Calculated properties

crystal; space group; case; theory; remark; calculated bandgap energy [eV]; experimental value
MgC2; P42/mnm; (100) surface, 3.9 Å film; HSE06; -; 4.65; -
tetragonal YScSi (yttrium scandium silicide); I4/mmm; (001) face, 7.6 Å slab; HSE06; -; 0.00; -
PtSnTe; Pca21; -; r²SCAN; doubtful: the gap is so narrow that the bands may be crossed or inverted; 0.06; -
monoclinic Cu2ZrS3 (copper zirconium sulfide); C2/m; (001) face, 19.2 Å slab; HSE06; -; 1.44; -
Li6Sn2SiF18; P3; -; GW (G₀W₀@HSE06); -; 11.27; -
distorted perovskite calcium hafnium sulfide; -; (100) face, 13.9 Å slab; HSEsol; -; 2.69; -
tetragonal V-Cr-Zn compound V5Cr4Zn; P4/mmm; (110) face, 6.2 Å slab; HISS; -; 0.00; -
Pt4As7N; R3; -; PBEsol; -; 0.00; -
tetragonal V-Pd compound V8Pd; I4/mmm; -; r²SCAN; -; 0.00; -
orthorhombic Mg2GeO4 (magnesium orthogermanate); Pbam; (010) face, 4.5 Å slab; PBEsol; -; 2.79; Mg2GeO4 (spinel, Fd-3m): optical gap = 5.1 eV (film, spectroscopic ellipsometry)
InAlS3; R3c; -; HSE06; -; 2.58; -
trigonal V-W compound V2W; P-3m1; (10-10) face, 7.3 Å slab; PBEsol; -; 0.00; -
orthorhombic Pd-Au compound Pd5Au; Cmmm; -; r2SCAN+SOC; -; 0.00; -
tetragonal Hf-Ti-Zn compound HfTi2Zn3; P4/mmm; -; HSE06; -; 0.00; -
orthorhombic TaPtGe (tantalum platinum germanide); Pnma; -; HSE06; -; 0.00; -
tetragonal Zr-Zn-Al compound Zr2ZnAl; I4/mmm; -; HSE06; -; 0.00; -
tetragonal Ti3MoC4 (titanium molybdenum carbide); I4/mmm; -; HSE06; -; 0.00; -
trigonal Au3In3BiSb2 (gold indium bismuth antimonide); P3m1; -; r²SCAN; -; 0.00; -
monoclinic Ti-Mo compound Ti4Mo3; Cm; (010) face, 4.7 Å slab; HSE06; -; 0.00; -
orthorhombic Mg2CdS2Se; Cmc21; (100) face, 12.3 Å slab; HSE06; -; 3.56; -
Ni3Te2Se4; C2/m; (010) surface, 5.5 Å film; HSE03; -; 0.00; -
tetragonal Rb2Hg2SnI4 (rubidium mercury tin iodide); I4/mmm; (101) face, 6.3 Å slab; GW (G₀W₀@r2SCAN); -; 2.72; -
tetragonal BaNiPdP4 (barium nickel palladium phosphide); I-4m2; -; HSE06; -; 0.00; -
orthorhombic ordered PbCd3Se2Te1.5S0.5; Fmm2; -; HSE06; -; 1.56; -
hexagonal SnTe (stannous telluride); P63/mmc; (11-20) face, 10.8 Å slab; HSE06; -; 0.00; bulk SnTe (rock-salt, Fm-3m): band gap = 0.3 eV (0 K, direct)
rhombohedral Cs-Rb-Hg-Bi compound Cs2Rb2HgBi2; R-3m; -; HSE06; -; 0.84; -
Ta-Zn compound Ta8Zn; -; (110) thin film, film thickness ~14 Å; HSE06; -; 0.00; -
RbAgC2; P4/mmm; (110) surface, 9.5 Å film; PBEsol; -; 2.45; -
orthorhombic ordered Ta0.5Nb0.5Mo; Cmm2; -; HSE12s+SOC; -; 0.00; -
Pb7S3Se4; C2/m; (110) surface, 8.3 Å film; PBEsol; -; 0.94; -
monoclinic Zr6C3N2; C2/m; (110) face, 4.7 Å slab; HSE06; -; 0.00; -
orthorhombic MgZn2S3 (magnesium zinc sulfide); Cmc21; -; TASK; -; 4.54; -